Simulation summary

## CH<sub>3</sub>CHI adsorbed on (111)-oriented iridium after prior adsorption of 1.9 C₅H₅ groups per nm², 1.61 nm² surface supercell
rev-vdW-DF2 results
remark: the layer has a lower arrangement that the search missed
q<sub>Bader</sub>(ads): -0.08 e
work function change upon adsorption, ΔΦ: -0.07 eV
largest harmonic frequency of the adsorbed species: 3001 cm^-1

## cyclo[C(CHCH2)CHCHCHCH] adsorbed on Ru/Si-terminated CsCl-type RuSi(110) precovered with 14.4 Si per nm², 0.97 nm² cell
rev-vdW-DF2 results
remark: the surface itself rearranges; the layer rearranges into a higher form than its reference, and a lower one may exist
q<sub>Bader</sub>(ads): -2.70 e
work function change upon adsorption, ΔΦ: -0.39 eV
largest harmonic frequency of the adsorbed species: 3075 cm^-1

## SiCl2 adsorbed on Si-terminated Mo3Si(110) precovered with 14.8 F per nm², 1.35 nm² cell
rev-vdW-DF2 results
remark: the surface itself rearranges; the layer rearranges into a lower form than its reference; the layer has a lower arrangement that the search missed; may include a further rebuilding of the surface
q<sub>Bader</sub>(ads): 0.17 e
work function change upon adsorption, ΔΦ: -0.24 eV
largest harmonic frequency of the adsorbed species: 537 cm^-1

## HCl adsorbed on Al-terminated RuAl(100) precovered with 5.6 Cl per nm², 1.07 nm² cell
rev-vdW-DF2 results
remark: an adsorbed state may be short-lived; the search may have missed a lower arrangement of the layer
q<sub>Bader</sub>(ads): -0.14 e
work function change upon adsorption, ΔΦ: -0.25 eV
largest harmonic frequency of the adsorbed species: 1560 cm^-1

## SiI<sub>2</sub>CH<sub>3</sub> adsorbed on the (110) facet of tetragonal-phase MoSi<sub>2</sub> terminated by molybdenum and silicon
rev-vdW-DF2 results
q<sub>Bader</sub>(ads): -0.41 e
Δφ on adsorption at 1.25 nm² per adsorbate: -0.06 eV
largest harmonic frequency of the adsorbed species: 3035 cm^-1